DFT results

adsorbate-free Co(0001), surface Co atom (bonded to 9 Co, and to Cl of the adsorbate; 0.1 Å above the adsorbate-free surface's top heavy atom; one of 5 alike) beside the adsorbed product of the step AlCl3 → AlCl2* + Cl*, at a coverage of 1.19/nm²
functional: PBEsol ΔSCF on r2SCAN+rVV10 geometries
remark: its lab check passed, but had no case like this; its calibration, in a metal, may not carry over; the product may have lower forms; about the mean of a spin-split line
Co 2p3/2 core-level binding energy relative to E$_F$ (calibrated against one experimental peak): 778.12 eV